DFT-PBE run on hafnium tantalum carbide HfTa4C5 (Immm) finished: DOS within ~0.2 eV of EF = 0.270 states/eV per atom
DFT-PBE run on OsPAs (Pmn21), at 2 GPa finished: longest Os–neighbour distance in the first coordination sphere = 2.523 angstrom, dilatation ΔV/V = -1.055 %
DFT-PBE run on cobalt indium antimonide Co2InSb (Fm-3m), at 4 GPa finished: average volume per atom = 16 Å³ per atom
DFT-r2SCAN run on HfZrTiN3 (C2/m), -0.5% biaxial strain in the (001) plane finished: a = 11.94 angstrom, b = 3.080 angstrom, c lattice constant = 7.581 angstrom, mass per unit volume = 9.033 g/cm³, ⟨dNN⟩ = 2.196 angstrom, minimum first-shell distance around Zr = 2.234 angstrom
DFT-PBE run on InSr2SbN4 (C2/m), biaxially strained by +1.5% in the (001) plane finished: strain energy per atom = 4.027 meV/atom, mean biaxial stress (tension positive) = 2.901 GPa
WC+SOC run on titanium sulfide TiS2, nanosheet, at the lattice parameters of SnS2 finished: conduction-band effective mass = 0.24 mₑ
DFT-PBE run on molybdenum iridium oxide Mo3IrO8 (R-3), biaxially strained by -2.4% in the (0001) plane finished: average volume per atom = 10 Å³ per atom
PET-OMat-S (machine-learned potential) run on niobium tungsten telluride NbWTe4, nanosheet, uniaxial ε = +3% along the shortest lattice translation finished: strain energy per atom = 5.121 meV/atom, uniaxial stress (tension positive) = 1.423 N/m
MACE-MPA-0 (machine-learned potential) run on Ag-Cu-Ni-Sn compound AgCu4NiSn2 (Amm2), +1% equibiaxial strain in (100), other strain components zero finished: strain energy per atom = 1.931 meV/atom, mean biaxial stress (tension positive) = 1.980 GPa
DFT-PBEsol run on InAl3N4 (P3m1), at 2 GPa finished: direction-averaged hole mass mh (harmonic mean) = 0.715 mₑ
SevenNet-l3i5 (machine-learned potential) run on strontium cerium nickel oxide SrCeNiO4 (I4mm) finished: average volume per atom = 13 Å³ per atom
DFT-PBEsol run on TiCoGa5 (P4/mmm), at 3 GPa finished: theoretical Eg = 0.0 eV
DFT-PBEsol run on scandium lutetium oxide ScLuO3 (P-3m1) finished: bulk modulus B0 = 176 GPa
r²SCAN+D3(BJ) run on tantalum molybdenum sulfide TaMo3S8 (P-6m2) finished: average volume per atom = 18 Å³ per atom
DFT-PBE run on ordered PbZr0.5Hf0.5O3 (Fm-3m), at the lattice parameters of Pb2ZrTiO6 finished: direction-averaged hole mass mh (harmonic mean) = 0.451 mₑ
DFT-PBEsol run on potassium gallium fluoride K3GaF6 (Fm-3m) finished: a = 8.737 angstrom, mass per unit volume = 2.998 g/cm³, ⟨dNN⟩ = 2.209 angstrom; vs measured: a = 8.528 Å (cubic cryolite type, Rietveld refinement)